Calculated properties

Calculations on WTe2 (space group Pmn2_1) with rev-vdW-DF2 yield a net magnetic moment of 0.00 μB/atom.